First-principles data

## acid hydrolysis of the Ge–O bond in GeF3-OSiH3 (a cluster model of SiGe oxide) with aqueous H3O⁺, 3 extra explicit H2O, [etchant] = 1 M, associative pathway
PBE0-D3(BJ)/SMD//B3LYP-D4 results
remark: this method missed its lab check; no saddle was found, so a constrained structure stands in for it
Gibbs energy of activation for TS1 measured from the separated reactants (Ge-O formation and H transfer, 25 °C): 37.9 kJ/mol

## free-standing ZrO2 slab (parent phase: polar orthorhombic Pca21, orientation: (010), cation layers: 6), P ∥ c, 2 × (O → 2 F) per face, 27 Å² cell
r2SCAN on r2SCAN+rVV10 geometries results
remark: not checked against measurements; the bare film is only metastable; it may have no barrier to the lower form; only metastable
substitution energy per O replaced with 2 F, relative to the clean slab, with HF as reactant and H2O as by-product (negative if exothermic): -2.514 eV

## shorted metal/AlN/metal structure ((0001)-oriented wurtzite film, Ru(0001) electrodes), 8 cation planes thick, hcp Ru strained to fit the film, abrupt single-domain model, with 1 N added for each outermost cation at its top interface, polarized away from the top interface
TASK on r2SCAN+rVV10 geometries results
remark: not checked against measurements
internal electric field along the film normal (positive along the polarization): -1.0 MV/cm

## ferroelectric orthorhombic HfO2, Al–vacancy complex (Al_Hf–v_O), charge +2, spin 1/2, on the O site with 4 Hf at a mean 2.18 Å, about C1 symmetry, nucleus: O with 1 Al at 1.93 Å and 2 Hf at 2.32 to 2.50 Å, with the most spin
DD-PBE0 on HSE06 geometries results
remark: the electron may be partly the host's own
¹⁷O isotropic hyperfine coupling constant: -43.8 MHz
A_dip(¹⁷O) (A∥ = A_iso + 2A_dip): -113 MHz
¹⁷O quadrupole coupling constant: -11.9 MHz
Voronoi spin population of the atom: 0.733 electrons

## HfZrO4 (P2_1, #4), Be incorporated on the Hf sublattice, chemically ordered alloy, growth conditions giving the lowest formation energy, Δμ(Be) = -4.85 eV, Δμ(Hf) = -9.21 eV with respect to elemental Be and Hf
r2SCAN with HSE06 band edges results
remark: not checked against measurements
E_form at the VBM (q = 0): 4.06 eV
E_form at the VBM (q = -2): 7.02 eV
formation energy with the Fermi level at midgap: 1.31 eV

## formation of SiH2Cl and GeH3Cl from SiH2Cl2 and GeH3 via gas-phase abstraction
ωB97X-D3(BJ) results
molar activation entropy from infinitely separated reactants along the doublet reaction path at 1 bar and 298 K: -146.2 J/(mol K)
zero-point vibrational energy contribution to the enthalpy of activation from separated reactants along the doublet path: 5.9 kJ/mol

## gaseous WF6(thf), name: hexafluoro(tetrahydrofuran)tungsten
binary-encounter-Bethe (BEB) theory on Hartree-Fock orbitals with an ωB97M-V threshold results
remark: not checked against measurements
electron-impact TICS at 100 eV: 18.7 Å²
electron-impact TICS at 200 eV: 16.8 Å²
electron-impact TICS at 500 eV: 10.9 Å²
electron-impact TICS at 1000 eV: 6.85 Å²

## Si(111), with one OH on each top Si atom, band of the symmetric C-H stretch of CH3 bonded to Si (3 modes per cell) at the reacting site after the step O-H* + SiMe3(NMe2) → O-SiMe3* + HNMe2, 1.2 nm² cell
r2SCAN+rVV10 results
remark: an idealized termination; the product may have lower forms
mean internuclear distance r of the bonds taking part in the stretch: 1.094 Å
Cartesian spring constant between the bonded atoms along the internuclear axis: 30.0 eV/Å²

## P42/nmc Hf0.5Zr0.5O2 containing 12.5 cation% La, 6.25 cation% Ti and compensating vacancies on 3.12% of O sites, fully relaxed, single Hf13Zr13La4Ti2O62 SQS
r2SCAN results
remark: the same calculation in r2SCAN+rVV10 missed its lab check; the tetragonal cell is distorted, and is tetragonal only on average
orientationally averaged static dielectric constant, clamped cell: 29.2
lowest eigenvalue of the clamped static dielectric tensor: 26.0
middle eigenvalue of the static dielectric tensor at fixed strain: 29.2
greatest principal value of the static relative permittivity tensor at zero strain change: 32.3

## Al(CH3CH(CH2)CH3)3 adsorbed on Al/Cu-terminated η2-CuAl(001) (axes b < c < a)
optB88-vdW//rev-vdW-DF2 results
remark: the same calculation in rev-vdW-DF2 missed its lab check; a pose with a barely broken bond is lower; some starts fell apart, so it may be short-lived
adsorption energy (negative values indicate binding): -1.71 eV
formation energy E_f with respect to solid aluminum and gaseous CH4 and H2: 5.87 eV

## anatase (TiO2), N–Y complex (N_O–Y_Ti), charge +1, spin 1/2, about Cs symmetry, nucleus: O with 1 N at 1.34 Å and 3 Ti at 2.03 to 2.66 Å, 1.34 Å from the atom with the most spin
HSE06 results
l = 1 component of the spin population in the atom's PAW sphere: 0.240 electrons

## 4H-SiC (P6_3mc, #186), P–vacancy complex (P_Si–v_Si), on a hexagonal Si lattice site and a quasi-cubic Si lattice site, respectively, total spin moment 2 μB in the -1 charge state and 1 μB in the -2 charge state
DD-r2SCAN results
double acceptor level (1-/2-) above Ev: 2.49 eV
double acceptor level (1-/2-) below Ec: 1.01 eV

## ZnSe (F-43m, #216), (111)[11-2] shear loading, all other σij = 0
RPBE results
remark: not checked against measurements; another distortion may set in much earlier
engineering shear strain at peak shear stress: 49 %

## amorphous GaZnO_x (Ga/Zn = 2/1), O atom (neighbours Ga at 1.87 Å (which has 4 O), Ga at 1.90 Å (4 O), Ga at 1.91 Å (4 O); 2.51 Å from the defect) at an O vacancy (charge 0; the missing O was bonded to 2 Ga and 1 Zn; nearest metals Ga at 1.6 Å, Zn at 1.8 Å, Ga at 2.3 Å, Ga at 2.5 Å and Zn at 3.4 Å)
r2SCAN ΔSCF results
remark: not checked against measurements; a learned potential made the glass
O 1s core-level binding energy shift relative to the O average in the defect-free film: 0.84 eV

## the reaction HCOOH* → HCOO* + H* on Ir(111) precovered with 7.8 Cl per nm², 1.03 nm² cell
rev-vdW-DF2 results
remark: the search may have missed a lower arrangement of the layer
breaking O-H bond distance at the TS: 1.67 Å
imaginary frequency of the transition state (magnitude, rigid slab): 194 1/cm
net Bader charge on the adsorbate in the activated complex: -0.37 e
zero-point energy correction to the forward activation energy: -0.17 eV

## Ru(0001), with a quarter layer of O in hcp hollows (2×2), band of the skeletal bend at C bonded to two C and three Ru (one mode per cell) at the reacting site after the step RuCp2 → C10H9Ru* + H* (RuCp2 dissociates at a C-H bond of a ring), 1.0 nm² cell
rev-vdW-DF2 results
remark: not checked against measurements; the product may have lower forms
IR intensity per cell with the field normal to the surface: 0.0 km/mol

## amorphous In-Ga-Zn oxide (In:Ga:Zn = 3:1:1), Zn atom (bonded to 4 O; 3.26 Å from the defect) at interstitial H (charge -1; as a hydroxyl; nearest metals Ga at 2.5 Å, In at 2.6 Å, In at 2.7 Å, Zn at 2.8 Å and In at 2.8 Å)
LAK on r2SCAN geometries results
remark: such values missed their lab check; a learned potential made the glass; it may ionize in a larger cell; metals trap two of the electrons, and in HSE06 such forms are almost never as stable as charge +1
⁶⁷Zn quadrupole coupling C_Q (eQV_zz/h): -27.0 MHz

## gaseous W(iPr)F5, name: pentafluoro(isopropyl)tungsten
G0W0@ωB97X-D3(BJ)//ωB97X-D3(BJ) results
remark: not checked against measurements
electron binding energy of occupied level 7, numbered downward from the highest with degenerate levels taken together: 15.1 eV
electron binding energy of occupied level 8, numbered downward from the highest with degenerate levels taken together: 15.4 eV
electron binding energy of occupied level 9, numbered downward from the highest with degenerate levels taken together: 16.0 eV
electron binding energy of occupied level 10, numbered downward from the highest with degenerate levels taken together: 16.0 eV
electron binding energy of occupied level 11, numbered downward from the highest with degenerate levels taken together: 16.3 eV
electron binding energy of occupied level 12, numbered downward from the highest with degenerate levels taken together: 16.8 eV

## aqueous cleavage of the Si-Si bond of SiF3-SiH2PH2 (a cluster model of phosphorus-doped silicon) by HF, 3 extra explicit H2O, [etchant] = 1 M, associative pathway
ωB97M-V/SMD//B3LYP-D4 results
remark: this method missed its lab check
Eel(reactant complex) − Eel(separated reactants): -25.6 kJ/mol
electronic energy of the first transition state relative to the separated reactants (Si-F forms, Si-O forms and H transfer): -9.2 kJ/mol
E_elec rel. to isolated reactants (INT, adduct): -29.3 kJ/mol
Eel(TS2) − Eel(separated reactants) for Si-Si cleavage and H transfer: 41.4 kJ/mol
E_elec(PC) rel. to isolated reactants: -154.7 kJ/mol

## gas-phase dissociation GaMe2Ph → GaMePh + CH3
CCSD(T)//ωB97X-D3(BJ) results
remark: not checked against measurements
BDE at 0 K: 3.31 eV

## NbSi2 (P6_222, #180), C40-type, [2-1-10] tensile loading, transverse and shear stresses relaxed
r2SCAN results
spacing of the Si-Si neighbours stretched most by the load at 12.5% strain in tension: 3.226 Å
spacing of the Si-Si neighbours stretched most by the load at 15% strain in tension: 3.320 Å
spacing of the Si-Si neighbours stretched most by the load at 17.5% strain in tension: 3.426 Å
spacing of the Si-Si neighbours stretched most by the load at 20% strain in tension: 3.538 Å
spacing of the Si-Si neighbours stretched most by the load at 22.5% strain in tension: 3.652 Å

## α-cristobalite SiO2(101) slab with single (Q3) silanols at a coverage of 4.9 nm⁻², intact adsorbed GaBr3, adsorption density 0.61 nm⁻²
r2SCAN on r2SCAN+rVV10 geometries results
change in the vacuum energy level from the adsorbate-free to the adsorbate-covered surface: 0.42 eV

## Ir3Ta (Pm-3m, #221), (100) face, L12, 15.6 Å thick slab, 1×1 relaxation cell, interplanar spacing at the cut 1.95 Å, Ir+Ta-terminated on one side and Ir-terminated on the other, Ir site on the Ir+Ta-terminated side, 1.87 Å beneath the topmost atom
r2SCAN results
z − z_bulk (z along the outward surface normal): 0.01 Å
in-plane displacement from the bulk position: 0.00 Å
q_Bader: -0.57 e
shortest Ir-Ta interatomic distance: 2.696 Å

## amorphous GaZnO_x (Ga/Zn = 5/1), O atom (bonded to 2 Ga and 1 Zn at 1.82 to 2.00 Å) (the lower in coupling of 2 such), defect-free quenched configuration #8
LAK on r2SCAN geometries results
remark: such values missed their lab check; a learned potential made the glass
¹⁷O quadrupole coupling constant (C_Q): 4.88 MHz

## O-vacancy defect near the interface between HfO2 and Ge(001), 0.4 Å into the amorphous HfO2 from interface 1, the upper (001) face of Ge against HfO2, at a site bonded to 2 Ge + 1 Hf
TASK results
remark: one site in one model; includes a wider rearrangement of the stack; the same calculation in HSE06 missed its lab check
defect effective U parameter centered on charge state -1: -0.50 eV

## hexagonal GaN, Cd–Mn complex (Cd_Ga–Mn_Ga), 0 charge state, S = 3/2, symmetry close to Cs
HSE06 results
total spin-up minus spin-down population of the Cd atoms: 0.00 electrons
total spin-up minus spin-down population of the Ga atoms: 0.10 electrons
total spin-up minus spin-down population of the Mn atoms: 3.08 electrons
total spin-up minus spin-down population of the N atoms: -0.18 electrons

## BiSbTe3 (P2/m, #10), Pd incorporated on the Sb sublattice, ordered alloy
DD-RSH-CAM results
remark: an unsure finite-size correction; spin-orbit coupling matters here, and is left out; less sure for a partly filled d or f shell; a charge may not be stable; this method missed its lab check
transition level (1-/3-) above Ev: 0.37 eV
transition level (1-/3-) below Ec: 0.10 eV

## amorphous In-Ga oxide (In:Ga = 2:1), O atom (of a hydroxyl; neighbours Ga at 1.90 Å (which has 5 O), In at 2.08 Å (5 O); H at 0.987 Å; 0.99 Å from the defect) at interstitial H (charge +1; as a hydroxyl; nearest metals Ga at 2.5 Å, In at 2.7 Å, In at 2.8 Å, Ga at 3.1 Å and In at 3.1 Å)
HSE06 ΔSCF on r2SCAN geometries results
remark: a learned potential made the glass; includes a lasting rearrangement of the glass; without the cell's charged background, about 0.2 eV higher per unit of positive charge
O 1s core-level binding energy shift relative to the O average in the defect-free film: 1.85 eV

## transition state of the gas-phase oxygen transfer Ir(hfac)(CO) + N2O → IrO(hfac)(CO) + N2, singlet path; hfac: hexafluoroacetylacetonate
ωB97X-D3(BJ) results
magnitude of the imaginary vibrational frequency: 878 1/cm
bond length d_Ir–N of the additional bond between the two reacting species: 2.97 Å
MBO of the extra Ir–N bond between the two reactants: 0.18
net charge of the first reactant fragment from Hirshfeld population analysis: -0.10 e

## cubic BAs (F-43m, #216), Cr incorporated on the B sublattice, N↑ − N↓ equivalent to 3 μB at q = 0 and 4 μB at q = -1
HSE06 results
remark: such values missed their lab check
Franck–Condon shift dFC in charge state 0, from the geometry of charge state -1: 0.17 eV
Huang–Rhys factor in charge state 0, starting from the geometry of charge state -1: 11
ħΩ (charge 0, 0/-1 configuration coordinate): 15 meV
Franck–Condon shift dFC in charge state -1, from the geometry of charge state 0: 0.16 eV
Huang–Rhys factor in charge state -1, starting from the geometry of charge state 0: 10
ħΩ (charge -1, 0/-1 configuration coordinate): 16 meV

## zinc-blende InP (F-43m), Ga on P's site, charge +3, spin 1/2, about Cs symmetry, nucleus: P with 4 In at 2.56 to 2.59 Å, 3.21 Å from the atom with the most spin, mean of 2 alike
PBEsol on HSE06 geometries results
remark: this charge is never the stable one
Voronoi spin population of the atom: 0.078 electrons

## isolated W adatom on 2 ML of pseudomorphic Cu on Rh(111)
transition-state theory on PBEsol results
remark: not checked against measurements; a lower site may have been missed; the adatom is metastable, as it's lower once it enters or rearranges the surface; it's partly embedded in the top layer; functionals disagree on its spin; the added element's arrangement is assumed; the prefactor is assumed, and may be tenfold off
hopping rate per path in the easiest direction at 25 °C: 220000 s⁻¹
hopping rate per path in the easiest direction at 100 °C: 8.6e+06 s⁻¹
hopping rate per path in the easiest direction at 250 °C: 6.2e+08 s⁻¹
hopping rate per path in the easiest direction at 400 °C: 7e+09 s⁻¹